Simulation summary

tetragonal NaAgZnSnS4 in I-4; HSE06; energy of mixing from Ag2ZnSnS4 and Na2ZnSnS4 in the I-42m structure: -1.711 meV/atom